Computed values

When trirutile-type Ta₂MgO₆ is calculated with HSE06, the static dielectric constant is 30.6. Experiment gives it a static permittivity of 30.3 (ceramic, microwave frequency).